First-principles data

PET-OMAD-S (machine-learned potential) run on D022 TaAl3 (I4/mmm), point defect Sb_Al (site 1 of 2), 1-in-27 replacement finished: ΔE_sub = 1.68 eV
vdW-DF-C09 run on tetragonal La4HfAs5 (I4), point defect Sn_As (next to 2 Hf and 4 La), 1-in-15 replacement (remark: doubtful: it includes the strain energy of another functional's geometry) finished: ΔE_sub = 1.82 eV
r2SCAN+D3(BJ) run on triclinic AgCN4H4 (P-1), point defect Pt_Ag, 1-in-4 replacement finished: ΔE_sub = 1.43 eV
r2SCAN+SOC run on tetragonal HgInCl (I4/mmm), point defect Pb_In, 1-in-10 replacement (remark: doubtful: it includes the strain energy of another functional's geometry) finished: ΔE_sub = 0.63 eV
r²SCAN run on β-Ga2O3 (C2/m), point defect Rh_Ga (6-fold site), 1-in-12 replacement finished: ΔE_sub = 3.06 eV
PET-OMat-S (machine-learned potential) run on trigonal Zn3Se2Te (P3m1), point defect P_Se (site 1 of 2), 1-in-8 replacement finished: ΔE_sub = 1.29 eV
DFT-LDA run on trigonal ZrNi6Ge6 (P-31m), point defect Ga_Ge (site 2 of 3), 1-in-18 replacement (remark: doubtful: it includes the strain energy of another functional's geometry) finished: ΔE_sub = -0.46 eV
r²SCAN run on tetragonal Sr2SnO4 (P42/ncm), point defect Pb_Sn, 1-in-4 replacement finished: ΔE_sub = 3.03 eV
r2SCAN+D3(BJ) run on trigonal TaMo3Se7Te (P3m1), point defect Br_Te, 1-in-4 replacement (remark: doubtful: the cells may differ in a second way, such as a distortion that only some of them made, so their differences needn't come from the stated change) finished: ΔE_sub = -0.08 eV
r2SCAN+rVV10 run on NbMnPd2 (P4/mmm), V substituting for Nb, 1 in 8 (remark: doubtful) finished: ΔE_sub = 0.68 eV
HSE run on Ta3Ru4Al (R-3m), Nb substituting for Ta (8-fold site), 1 in 12 finished: ΔE_sub = 0.18 eV
MACE-MPA-0 (machine-learned potential) run on Sr2HfSnO6 (P21/c), Nb substituting for Hf, 1 in 4 finished: ΔE_sub = 2.81 eV